{"formula": "211 MAX phase Zr2AlC", "xc": "r²SCAN", "quadrupole coupling size (Al) [MHz]": 19.1, "highest NQR line (Al) [MHz]": 5.73, "field gradient Vzz (C) [×10²¹ V/m²]": 0.26, "field gradient's asymmetry (C)": 0.00}
{"formula": "Na2BaPbO4", "sg": "#121", "xc": "r²SCAN", "quadrupole coupling size (O) [MHz]": 7.30, "highest NQR line (O) [MHz]": 2.18}
{"formula": "Hf2Zr3Co2", "sg": "#12", "xc": "r²SCAN", "quadrupole coupling size (Co) [MHz]": 66.2, "highest NQR line (Co) [MHz]": 14.0}
{"formula": "ZrTiCu", "sg": "#123", "xc": "r²SCAN", "quadrupole coupling size (Ti) [MHz]": 1.71, "highest NQR line (Ti) [MHz]": 0.367}
{"formula": "NbPd9Bi2", "sg": "#123", "xc": "r²SCAN", "quadrupole coupling size (Bi) [MHz]": 24.5, "highest NQR line (Bi) [MHz]": 4.08}
{"formula": "RbKGeS3", "sg": "C2/m", "xc": "r²SCAN+rVV10", "quadrupole coupling size (K) [MHz]": 1.30, "highest NQR line (K) [MHz]": 0.739, "field gradient Vzz (Ge) [×10²¹ V/m²]": -9.33, "field gradient's asymmetry (Ge)": 0.79, "quadrupole coupling size (Ge) [MHz]": 44.2, "highest NQR line (Ge) [MHz]": 6.99}
{"formula": "CaInAlS4", "sg": "#63", "xc": "r²SCAN", "quadrupole coupling size (In) [MHz]": 148, "highest NQR line (In) [MHz]": 23.8, "field gradient Vzz (Al) [×10²¹ V/m²]": 0.88, "field gradient's asymmetry (Al)": 0.16, "quadrupole coupling size (Al) [MHz]": 3.11, "highest NQR line (Al) [MHz]": 0.928}
{"formula": "HfMn6GaGe5", "sg": "#183", "xc": "r²SCAN", "quadrupole coupling size (Ga) [MHz]": 4.90, "highest NQR line (Ga) [MHz]": 2.45}
{"formula": "C18H28N2O2", "sg": "#2", "xc": "r²SCAN+rVV10", "quadrupole coupling size (N) [MHz]": 4.85, "highest NQR line (N) [MHz]": 3.71}
{"formula": "Sr2AsI", "sg": "#166", "xc": "r²SCAN+rVV10", "quadrupole coupling size (As) [MHz]": 27.4, "highest NQR line (As) [MHz]": 13.7, "field gradient Vzz (I) [×10²¹ V/m²]": 0.131, "field gradient's asymmetry (I)": 0.00, "quadrupole coupling size (I) [MHz]": 2.18, "highest NQR line (I) [MHz]": 0.654}
{"formula": "SrLa3MgAlO8", "sg": "#38", "xc": "r²SCAN", "quadrupole coupling size (Mg) [MHz]": 11.1, "highest NQR line (Mg) [MHz]": 3.34, "field gradient Vzz (Al) [×10²¹ V/m²]": 3.46, "field gradient's asymmetry (Al)": 0.02, "quadrupole coupling size (Al) [MHz]": 12.2, "highest NQR line (Al) [MHz]": 3.67}
{"formula": "Ca3Cu2Zn2Si4", "sg": "#71", "xc": "r²SCAN", "quadrupole coupling size (Zn) [MHz]": 7.44, "highest NQR line (Zn) [MHz]": 2.22}